Calculated properties

Calculations on pseudomorphic Cu on Ti(0001) with RPBE (remark: the same calculation in r2SCAN+rVV10 missed its lab check on wetting; the slab's magnetism may be an artefact) yield an incremental formation energy per atom of layer 1 vs. unstrained bulk metal (negative values indicate wetting) of -0.28 eV, an incremental formation energy per atom of layer 2 vs. unstrained bulk metal of 0.29 eV, an incremental formation energy per atom of layer 3 vs. unstrained bulk metal of 0.24 eV, a difference in surface energy between the 1 ML-covered and clean substrate, film atoms referenced to the bulk metal of -0.59 J m-2, an Eb per atom at 1 ML vs. free atoms (positive = bound) of 3.32 eV and an energy of the substrate-capped first monolayer relative to the uncapped overlayer, per film atom of 0.63 eV. With DFT-PBEsol, we obtain for a pseudomorphic Pd overlayer on Nb(100) (remark: the same calculation in r2SCAN+rVV10 missed its lab check on wetting) an incremental formation energy per atom of layer 1 vs. unstrained bulk metal (negative values indicate wetting) of -1.18 eV, an incremental formation energy per atom of layer 2 vs. unstrained bulk metal of -0.18 eV, an incremental formation energy per atom of layer 3 vs. unstrained bulk metal of 0.20 eV, a difference in surface energy between the 1 ML-covered and clean substrate, film atoms referenced to the bulk metal of -1.77 J m-2, an Eb per atom at 1 ML vs. free atoms (positive = bound) of 5.62 eV and an energy of the substrate-capped first monolayer relative to the uncapped overlayer, per film atom of 1.32 eV. With rev-vdW-DF2, we obtain for a pseudomorphic Ti overlayer on Ir(110) (remark: the same calculation in r2SCAN+rVV10 missed its lab check on wetting) an incremental formation energy per atom of layer 1 vs. unstrained bulk metal (negative values indicate wetting) of -1.88 eV, an incremental formation energy per atom of layer 2 vs. unstrained bulk metal of 0.29 eV, an incremental formation energy per atom of layer 3 vs. unstrained bulk metal of -0.09 eV, a difference in surface energy between the 1 ML-covered and clean substrate, film atoms referenced to the bulk metal of -2.86 J m-2, an Eb per atom at 1 ML vs. free atoms (positive = bound) of 7.27 eV and an energy of the substrate-capped first monolayer relative to the uncapped overlayer, per film atom of -0.31 eV. With RPBE, we obtain for pseudomorphic Fe on Au(111) (remark: the same calculation in r2SCAN+rVV10 missed its lab check on wetting) an incremental formation energy per atom of layer 1 vs. unstrained bulk metal (negative values indicate wetting) of 1.10 eV, an incremental formation energy per atom of layer 2 vs. unstrained bulk metal of -0.02 eV, an incremental formation energy per atom of layer 3 vs. unstrained bulk metal of 0.44 eV, a difference in surface energy between the 1 ML-covered and clean substrate, film atoms referenced to the bulk metal of 2.30 J m-2, an Eb per atom at 1 ML vs. free atoms (positive = bound) of 3.17 eV and an energy of the substrate-capped first monolayer relative to the uncapped overlayer, per film atom of -0.72 eV.